First-principles data

mBEEF gives the (100) surface of AcZnPO (space group P4/nmm, No. 129) (6.1 Å film) (remark: doubtful: it includes the strain energy of another functional's geometry) a surface energy of 0.90 J/m². r²SCAN gives the (11-20) surface of Y-Ni-Ga-Al compound YNi4Ga2Al (space group R-3m, No. 166) (10.0 Å film) a surface energy of 1.67 J/m². HSEsol gives the (11-20) surface of VPdS2 (vanadium palladium sulfide) (space group P-6m2, No. 187) (7.7 Å film) (remark: doubtful: it includes the strain energy of another functional's geometry) a surface energy of 1.24 J/m². LDA gives the (001) surface of KNaZnO2 (potassium sodium zinc oxide) (space group C2/c, No. 15) (6.7 Å film) (remark: doubtful: it includes the strain energy of another functional's geometry) a surface energy of 0.64 J/m². PET-MAD-S 1.6 (machine-learned potential) gives the (001) surface of Ir-Pt compound IrPt (space group I41/amd, No. 141) (11.6 Å film) a surface energy of 2.47 J/m². PBEsol predicts that the (100) surface of cobalt phosphosulfide (space group Pmn21, No. 31) (13.4 Å film) has a surface energy of 1.82 J/m². PET-OMAD-S (machine-learned potential) gives the (110) surface of BaScAuTe3 (space group P21/m) (11.5 Å film) a surface energy of 0.38 J/m². HSE06 predicts that the (010) surface of La3SnSb2 (space group Immm) (9.7 Å film) (remark: doubtful: it includes the strain energy of another functional's geometry) has a surface energy of 0.55 J/m². r²SCAN predicts that the (100) surface of platinum monoboride (space group I4/mmm, No. 139) (9.5 Å film) has a surface energy of 2.12 J/m². r²SCAN predicts that the (11-20) surface of ordered InP0.25As0.25Sb0.5 (space group P3m1, No. 156) (6.6 Å film) has a surface energy of 0.44 J/m². HSE06 predicts that the (100) surface of Pd7CuP2 (palladium copper phosphide) (space group I4/mmm, No. 139) (5.8 Å film) (remark: doubtful: it includes the strain energy of another functional's geometry) has a surface energy of 1.14 J/m². PBEsol predicts that the (101) surface of Co-Ag-Cu compound CoAg2Cu2 (space group I4/mmm, No. 139) (8.1 Å film) has a surface energy of 1.61 J/m². HSE06 gives the (10-10) surface of Y2ZrN3 (yttrium zirconium nitride) (space group P-3m1, No. 164) (5.8 Å film) (remark: doubtful: it includes the strain energy of another functional's geometry) a surface energy of 2.24 J/m². PBEsol predicts that the (110) surface of Y-Au-Al compound YAu8Al2 (space group C2/m, No. 12) (12.1 Å film) has a surface energy of 1.27 J/m². HSE06 predicts that the (10-10) surface of Ag2V3S6Te (space group P-62m, No. 189) (9.4 Å film) (remark: doubtful: it includes the strain energy of another functional's geometry) has a surface energy of 0.94 J/m². PET-OMat-S (machine-learned potential) gives the (010) surface of Cu2CdGeSSe3 (space group Cm) (4.0 Å film) a surface energy of 0.36 J/m².